Task: estimate the LDA result for Os₃Ge (Pm-3m).
Answer: electronic density of states near the Fermi level (within about 0.2 eV) 1.752 states/eV per atom, mean Fermi velocity ⟨v_F⟩ 2.887 10⁵ m/s and maximum atom-resolved spin moment 0.000 μ_B

Q: What does PBEsol give for GdTe2 (P4/nmm) (+2% uniaxial strain along [001]) (remark: doubtful)?
A: The electronic density of states near the Fermi level (within about 0.2 eV) is 0.974 states/eV per atom.

Q: What does r²SCAN give for MoCo5Si4 (P4/mmm)?
A: The electronic density of states near the Fermi level (within about 0.2 eV) is 0.297 states/eV per atom, the spin polarization ratio near the Fermi energy is 47.05 % and the maximum atom-resolved spin moment is 0.904 μ_B.

Task: estimate the PBEsol result for Ta₅Cr₄ (I4/mmm) (-3% biaxial strain in the (110) plane).
Answer: electronic density of states near the Fermi level (within about 0.2 eV) 0.785 states/eV per atom, total energy per atom referenced to zero strain 28.75 meV/atom and avg. in-plane stress (+ = tension) -10.95 GPa

Task: estimate the HSE06 result for InSnSb (P63mc).
Answer: electronic density of states near the Fermi level (within about 0.2 eV) 0.344 states/eV per atom

Task: estimate the PBEsol result for TaNbAs2 (Cm).
Answer: electronic density of states near the Fermi level (within about 0.2 eV) 0.514 states/eV per atom

Task: estimate the HSE06 result for TaFeNi₂ (P4/mmm).
Answer: electronic density of states near the Fermi level (within about 0.2 eV) 0.213 states/eV per atom, spin polarization ratio near the Fermi energy -83.17 % and maximum atom-resolved spin moment 2.056 μ_B

Task: estimate the TM result for Pt₂Cu₃Au₃ (Pm) (Pm order with 43% unlike pairs).
Answer: electronic density of states near the Fermi level (within about 0.2 eV) 0.405 states/eV per atom